DFT results

Within r2SCAN+rVV10, Pnma PtSi(100) on Pm-3n W(111) is found to have an interface separation energy of 5.48 J/m^2, a minimum interfacial distance of 2.44 angstrom and a contact potential difference Φ(film) − Φ(substrate) of 0.78 eV.
Within r2SCAN+rVV10, a film of tetragonal SnO2(100) on tetragonal BaTiO3(110) is found to have an interface separation energy of 1.93 J/m^2, a minimum interfacial distance of 1.93 angstrom and an interface dipole potential step ΔV of 1.61 eV.
Within r2SCAN+rVV10, Pm-3m TmTl(100) on Pnma SrSnO3(010) (remark: this method failed a lab check: work of separation) is found to have an interface separation energy of 4.41 J/m^2.
Within r2SCAN+rVV10, a film of orthorhombic Ag2BaSnS4(001) on tetragonal PtS(101) is found to have an interface separation energy of 0.91 J/m^2, a minimum interfacial distance of 2.33 angstrom and an interface dipole potential step ΔV of -0.46 eV.
a film of cubic GeTe(100) on monoclinic Ga2O3(100) was studied in r2SCAN+rVV10, where its interface separation energy equals 0.47 J/m^2, its minimum interfacial distance equals 3.11 angstrom and its interface dipole potential step ΔV equals -0.62 eV.
a film of hexagonal Ta2AlC(0001) on monoclinic ZrTe3(001) was studied in r2SCAN+rVV10, where its interface separation energy equals 2.04 J/m^2, its minimum interfacial distance equals 2.78 angstrom and its contact potential difference Φ(film) − Φ(substrate) equals 0.32 eV.
a stack of two GaSiTe3 monolayers was studied in r2SCAN+rVV10 (remark: this method failed a lab check: work of separation), where its separation work equals 0.272 J/m^2.
Within r2SCAN+rVV10, P21/m PbTi3O7(101) on P21/c La2SiO5(100) is found to have an interface separation energy of 0.80 J/m^2, a minimum interfacial distance of 1.90 angstrom and an interface dipole potential step ΔV of 1.35 eV.
a film of cubic PbSe(110) on monoclinic As2Te3(201) was studied in r2SCAN+rVV10, where its interface separation energy equals 0.37 J/m^2, its minimum interfacial distance equals 3.24 angstrom and its interface dipole potential step ΔV equals 0.12 eV.
a film of orthorhombic InGaN2(100) [wurtzite (11-20)] on rhombohedral RbDyO2(0001) was studied in r2SCAN+rVV10, where its interface separation energy equals 0.37 J/m^2, its minimum interfacial distance equals 3.07 angstrom and its interface dipole potential step ΔV equals 1.91 eV.
Within r2SCAN+rVV10, a film of monoclinic HfTe3(001) on hexagonal Sc5Ge3(10-10) is found to have an interface separation energy of 2.04 J/m^2, a minimum interfacial distance of 2.80 angstrom and a contact potential difference Φ(film) − Φ(substrate) of 1.74 eV.
Within r2SCAN+rVV10, a film of orthorhombic Sb2S3(100) on tetragonal PrOBr(001) is found to have an interface separation energy of 0.17 J/m^2, a minimum interfacial distance of 3.35 angstrom and an interface dipole potential step ΔV of 0.02 eV.